Computed values

[DD-PBE0 on HSE06 geometries] 4H-carborundum, Sc(Si)–Sc(Si), 4H polytype, charge -1, spin 1/2, on the quasi-cubic site of Si and the quasi-cubic site of Si, about C1 symmetry, nucleus: C with 4 Si at 1.87 to 1.90 Å, 2.92 Å from the atom with the most spin: A_iso(¹³C) = 9.82 MHz, ¹³C anisotropic hyperfine parameter b (A∥ = a + 2b) = 2.99 MHz, spin-up minus spin-down electron count in the atom's Voronoi cell = 0.025 electrons